DFT results

HSE gives Te-site Br (Br_Te) (6-fold site) in a sheet of GdTe3 (1 of 24 replaced) (remark: doubtful) a work function of 4.98 eV.

GGA-PBEsol predicts that PtAu2 (space group P-3m1) has a density of states within about 0.2 eV of the Fermi level of 0.410 states/eV per atom and a mean Fermi velocity of 8.211 10⁵ m/s.

HSE predicts that Cl substituting for Br in a sheet of ZrS2Br2 (6.25% Cl) (remark: doubtful: the result may have an error that comes from the set-up or the analysis) has an electron affinity of 4.31 eV.

r²SCAN+D4 gives Ga4SiO8 (space group C2/m, no. 12) an energy of formation of -2.29 eV per atom.